free monolayer of h-BN, one impact of a neutral 5 eV Cl atom, incident along the normal, aimed at a point 0.1 Å from the highest B atom, on a line that passes 0.10 Å from B at the top and 1.38 Å from N at the top, slab at 0 K
functional: r²SCAN molecular dynamics
remark: one trajectory, not a mean
largest depth attained by Cl along the inward normal from the uppermost host atom (negative above it): -1.53 Å
minimum over time of the distance from the projectile to the nearest B atom: 1.57 Å
minimum over time of the distance from the projectile to the nearest N atom: 2.25 Å
peak recoil kinetic energy of any single B atom in the slab: 1.20 eV
peak recoil kinetic energy of any single N atom in the slab: 0.86 eV